Simulation summary

compound; space group; system; theory; total magnetic moment difference (cell with one vacancy minus perfect cell) [Bohr magnetons]
La4HfIr3O14; R-3m; neutral O vacancy; r2SCAN meta-GGA; 0.32